Formula & Symmetry & Case & Theory & Remark & Result \\
\hline
an extra Co atom in organosilicate glass (SiCOH) with one methyl group to each Si & - & charge -1, Fermi level at mid-gap, mean over cells' lowest sites & HSE06 on r²SCAN geometries & not checked against measurements; the glass is a bond-switching model & solution energy with a gas-phase Co atom as reference 1.23 eV \\
Al5Mo & R-3c & jump of one host Al atom into a neighboring Al vacancy, 2.79 Å jump with fractional vector -0.66, -0.34, 0, from the 18e Al site to an equivalent one & RPBE + a wind-force scattering model & the same calculation in r2SCAN missed its lab check; its sign is often wrong in transition metals & wind effective charge–resistivity product K for current along the hop direction (negative if the atom is pushed with the electrons) -30 μΩ-cm \\